| Formula | Space group | System | Theory | Remark | Result | experiment |
|---|---|---|---|---|---|---|
| CdPbSe₂ | R-3m | - | DFT-PBEsol | doubtful: the gap is so narrow that the bands may be inverted | conduction-band effective mass 0.19 mₑ | - |
| CGeSi₂ | Cm | - | RPBE+SOC | doubtful: it includes the strain energy of another functional's geometry | formation energy from the elements 0.21 eV per atom | - |
| Ta2Se5 | Cmmm | - | DFT-r2SCAN | - | V/N 28.5 Å^3/atom | - |
| CaNb₂O₆Sr | P4/mmm | - | SevenNet-0 (machine-learned potential) | - | elastic modulus C44 38.83 GPa; VRH Poisson's ratio 0.344; aggregate compressional wave velocity V_P 7.200 km/s; transverse acoustic velocity v_T in polycrystalline form 3.515 km/s; Debye temperature (elastic) 494.1 K | - |
| TiMoCo4 | P-6m2 | +1.2% shear strain between [0001] and [1-100] | SevenNet-l3i5 (machine-learned potential) | - | strain energy 0.237 meV atom⁻¹; shear stress component 0.521 GPa | - |
| Co₃Fe₂Pt₃ | P4mm | - | EAM (force field) | - | V/N 12.4 Å^3/atom | - |
| BrClN₂Ti₂ | Pmm2 | +1.5% biaxial strain in the (001) plane | PBE+D3(BJ) | - | longest N–X distance (X = first-shell neighbor) 2.027 Å; strain along the (001) plane normal -1.220 % | - |
| KLaO₂ | R-3m | - | DFT-PBEsol | - | conduction-band effective mass 0.83 mₑ | - |
| Al₃La₂O₉Y | P-3m1 | +0.8% uniaxial strain along [11-20] | DFT-PBE | - | conduction-band effective mass 0.55 mₑ | - |
| B1 INa | - | -3% uniaxial strain along [111] | GW (G0W0 from LDA) | - | calculated energy gap 5.52 eV | unstrained INa (Fm-3m): band gap 5.89 eV |
| As₂Hf₂S | P-3m1 | - | HSE06@PBE | - | calculated min. direct gap 1.441 eV | - |
| Hf₃O₈Ti | P2/m | on the lattice of Hf3ZrO8 | DFT-r2SCAN | - | calculated energy gap 2.53 eV | - |
| Co₂NiSi₆ | I4/mmm | +1% uniaxial strain along [100] | MACE-MPA-0 (machine-learned potential) | without LO-TO splitting | maximum zone-center phonon frequency (no LO-TO splitting) 366 cm^-1 | - |
| Cu3HgC | Pm-3m | -1.2% biaxial strain in the (001) plane | MACE-MPA-0 (machine-learned potential) | - | minimum optical phonon frequency ω_min at the Γ point (imaginary modes negative) 79.86 cm^-1 | - |
| Co₂NiRuSi₈ | R3m | at 7.5 GPa | DFT-r2SCAN | - | a-axis lattice constant 3.729 Å; c-axis length 37.92 Å; crystal density 5.479 g/cm³; mean nearest-neighbor separation 2.268 Å; shortest Ru–neighbor distance in the first coordination shell 2.362 Å; longest Ru–X distance (X = first-shell neighbor) 2.525 Å | - |
| As₃BiCa₃P₂Zn₆ | P31m | +0.8% uniaxial strain along [11-20] | HSEsol | - | calculated min. direct gap 0.976 eV | - |